Computed values

Crystal	Space group	Case	Theory	Remark	Work function [eV]
BaCoSi	P4/nmm	(100) surface plane, 3.9 Å thin film	r2SCAN meta-GGA	-	3.48
Ru2CoNi2Al3	R3m	(11-20) surface plane, 8.2 Å thin film	BLYP	-	4.18
RhZn	-	(110) film, about 10 Å thick, with Ni for the outermost Rh	DFT-LDA	-	4.51
Hf3RhCo2Al3	-	(10-10) film, about 12 Å thick (on the ordered crystal's own axes)	DFT (PBEsol)	-	4.06
Sc3Pt2	P-3m1	(10-10) surface plane, 3.9 Å thin film	DFT (PBEsol)	-	3.53
Ca2NiCu	R3m	(11-20) surface plane, 4.0 Å thin film	mBEEF	-	3.27
Sr2HgGe	Fm-3m	(110) surface plane, 13.6 Å thin film	DFT (PBEsol)	doubtful	2.99
RhAuCuZn	F-43m	(110) surface plane, 6.4 Å thin film	DFT (PBEsol)	-	4.98
RuRh5Al6	Immm	(001) surface plane, 6.3 Å thin film	r²SCAN+D3(BJ)-ATM	-	4.74
PtCuZn3	C2/c	(001) surface plane, 4.3 Å thin film	r2SCAN meta-GGA	-	4.58
Fe5Al6	Immm	(001) surface plane, 5.9 Å thin film	HISS	doubtful	4.32
BaSr4Ca	P4/mmm	(101) surface plane, 13.3 Å thin film	r2SCAN meta-GGA	-	2.49
CoPt4Ni	P4/mmm	(110) surface, 5.7 Å film	r2SCAN meta-GGA	doubtful	5.35
TiSTe	R-3m	freestanding sheet, 2-layer stack	rVV10	doubtful	5.15
MnPt2Cu6	C2/m	(100) surface plane, 21.0 Å thin film	BEEF-vdW	not the ground state	4.48
MgRh2Zn3	P2_1/m	(010) surface plane, 4.0 Å thin film	r2SCAN meta-GGA	-	3.67